DFT results

## MgZn3Se4 (space group I-42m)
the study of doping limits (r²SCAN, against HSE06's band edges) results
E_C − E_F at the n-type doping limit: -0.12 eV
Fermi-level limit for hole doping, measured upward from the top of the valence band: -0.19 eV
higher of the two doping limits, each measured into the gap from its band edge: -0.12 eV

## Ba4Cd3Li2P6 (space group Cmcm, orthorhombic)
the study of doping limits (r²SCAN, against HSE06's band edges) results
E_C − E_F at the n-type doping limit: 0.344 eV
Fermi-level limit for hole doping, measured upward from the top of the valence band: 0.03 eV